gallium(III) nitride (GaN), fluorine–calcium complex (F_{i}–Ca_{Ga}), charge -2, atom: N with 3 Ga at 1.86 to 1.92 Å and 1 Ca at 2.29 Å, 2.3 Å from the defect
functional: DFT-r2SCAN
ground-state q_Bader(N): -1.67 e
defect-induced change in the Bader charge on nitrogen: -0.06 e

gas-phase dissociative electron attachment e⁻ + TaO(OH)(OtBu)2 → TaO(OtBu)2⁻ + OH
functional: PBE0-D3(BJ)//ωB97X-D3(BJ)
remark: not checked against measurements
thermochemical reaction threshold ΔE(0 K): 4.49 eV

an extra Ru atom in amorphous TeO2, charge 0, mean over cells' lowest sites
functional: DFT-r2SCAN
remark: this method missed its lab check; a learned potential made the glass
nearest-neighbor distance of Ru: 2.04 angstrom

monoclinic hafnium dioxide, vacancy–sulfur complex (V_{O}–S_{O}), on the O site with 3 Hf neighbours at a mean 2.08 Å and the O site with 3 Hf neighbours at a mean 2.08 Å, net spin 1 μB at charge +3 and 0 μB at charge +2, in a metastable form at charge +2
functional: DFT-HSE06
remark: it has rearranged away from the named sites; one charge is never the lowest (negative U); such values missed their lab check
E(q = +3, Req of q = +2) − E(q = +3, Req of q = +3): 1.02 eV
S (q = +3, from the q = +2 geometry): 30
effective harmonic phonon energy of the q = +3 potential energy curve in the +3/+2 configuration coordinate diagram: 28 meV
E(q = +2, Req of q = +3) − E(q = +2, Req of q = +2): 1.27 eV
S (q = +2, from the q = +3 geometry): 36
effective harmonic phonon energy of the q = +2 potential energy curve in the +3/+2 configuration coordinate diagram: 30 meV

α-cristobalite SiO2(101) surface with 4.9 single silanol groups per nm², O atom (in H3O2Si; bonded to O and Si) of the adsorbed product of the step O-SiH3* + H2O2 → O-SiH2(OOH)* + H2 (earlier: SiH3(NiPr2) binds at O-H and loses NiPr2 as HNiPr2), coverage 0.61 per nm²
functional: HSE06 ΔSCF on r2SCAN+rVV10 geometries
remark: not checked against measurements; the product may have lower forms; less sure, as electrons probably drifted into a level that the hole pulls down
O 1s XPS chemical shift vs. O bonded to both H and O in the free H2O2 molecule: -1.69 eV

indium(III) phosphide (InP), tin–oxygen complex (Sn_{In}–O_{P}), charge 0, C3v symmetry, local vibrational mode: the highest of 2, 2-fold degenerate
functional: DFT-r2SCAN
kinetic energy distribution (KED) fraction for the O atom in the defect: 0.91

theta-aluminium oxide, vacancy–hafnium complex (V_{O}–Hf_{Al}), charge 0, spin 1/2, on the Al site with 6 O at a mean 1.93 Å and the O site with 3 Al at a mean 1.79 Å, about Cs symmetry, nucleus: Al with 6 O at 1.86 to 2.02 Å, 3.21 Å from the atom with the most spin, mean of 2 alike
functional: DD-PBE0 on HSE06 geometries
remark: the isotropic part lacks core polarization
²⁷Al Fermi contact coupling A_iso: 10.4 MHz
axial part b of the aluminum-27 hyperfine interaction (A∥ = A_iso + 2b): 0.66 MHz

substrate-free ultrathin film of anatase-type TiO2 (parent space group I41/amd, (100) orientation, 8 cation layers), 2×1 cell, with 2 × (3 O replaced by 2 N) on each face per 72 Å² cell
functional: one-shot HSE06 on r2SCAN+rVV10 orbitals and geometries
remark: not checked against measurements
specific surface energy (mean of both faces, relative to the crystal and free NH3 and H2O at 0 K): 2.7 J/m2
total energy change from the clean film per replacement of 3 O by 2 N, with NH3 uptake and H2O release (exothermic if negative): 4.471 eV
ionization energy shift with respect to the bare film (referenced to the bulk band edge, average of both faces): -0.64 eV